First-principles data

At the DFT (PBEsol) level, neutral H in an interstitial position (H$_{i}$) in SnSi$_{5}$C$_{6}$ in P3m1, #156 (supercell size: 36 atoms, reference: pure elements) (remark: doubtful: it includes the strain energy of another functional's geometry) shows a formation energy of 1.96 eV. According to DFT (PBE), the (010) surface of TiSiO$_{4}$ in Cmmm, #65 (12.7-Å-thick slab) has an ionization potential of 7.63 eV. According to r2SCAN meta-GGA, α-quartz SiO$_{2}$ in P3$_{2}$21, #154 has a calculated band gap of 6.39 eV. Experiment gives SiO2 (P3221) a band gap of 9.0 eV (quartz, approximate). At the PBE+D3(BJ) level, TiZrPTe$_{2}$ in C2/m, #12 shows a volume of 22.4 Å³/atom. According to HSE06@PBE, a (010) thin film of Ga$_{2}$AlP$_{3}$ (~12 Å thick ({110} of the parent cubic lattice), outermost P replaced by Sb) has an ionization potential of 4.60 eV. According to DFT (PBE), a neutral Al-on-In antisite in InAlSb2 in P-4m2 (32-atom cell) has a calculated widest gap near the Fermi level of 0.615 eV and a calculated gap between filled and empty levels of 0.615 eV. According to PBE+D3(BJ), the (0001) surface of beta-Sn$_{3}$N$_{4}$ (8.6-Å-thick slab) (remark: doubtful: the gap is so narrow that the bands may be crossed or inverted) has a calculated band gap of 0.08 eV. When bulk Sn3N4 (γ, spinel, Fd-3m) is measured, the band gap is 1.55 eV. According to PBE+D3(BJ), a neutral Se antisite on the Sn site (Se$_{Sn}$) in 1T-SnSe$_{2}$ (Sn-rich case, periodic cell with 27 atoms) has a formation energy of 2.09 eV. At the PET-OMat-S (machine-learned potential) level, MnZnCoGaN in Pmmm, #47 shows a volume of 12.1 Å³/atom. According to optB88-vdW, the (10$\bar{1}$0) surface of YLiSi in P$\bar{6}$2m, #189 (12.0-Å-thick slab) has a work function of 3.06 eV. At the DFT (PBE) level, a substitutional N impurity at the As site (N$_{As}$) (next to 4 Ga) in InGa$_{2}$AlAs$_{4}$ in R3m, #160 (1/16 substitution) shows a lattice constant a of 4.089 Å, a lattice constant c of 40.15 Å, a mean distance from the doped site to its 4 nearest neighbours of 2.138 Å and a change in volume per atom of -3.584 %. According to CHGNet 0.3.0+D3(BJ) (machine-learned potential), the (010) surface of HfZrO$_{4}$ in P2$_{1}$/m, #11 (7.2-Å-thick slab) has a surface energy of 1.15 J/m2. At the DFT-LDA level, a neutral vacant N site (Va$_{N}$) (site 1 of 8) in GeSi$_{2}$N$_{4}$ in Pm, #6 (28-atom simulation cell) shows a mean outward shift of the defect site's first shell of neighbours of -0.109 Å and a largest shift of a host atom of 0.429 Å. According to DFT (PBE), a 2D slab of SnGeSe$_{4}$ has a calculated widest gap near the Fermi level of 0.262 eV and a calculated gap between filled and empty levels of 0.262 eV. At the vdW-DF-C09 level, the (110) surface of InGaSe$_{2}$ in P4/mmm, #123 (8.6-Å-thick slab) shows a density of states within about 0.2 eV of the Fermi level of 0.411 states/eV per atom. According to DFT (PBE), the (110) surface of NaCl-type HfC (4.9-Å-thick slab) has a density of states within about 0.2 eV of the Fermi level of 0.479 states/eV per atom.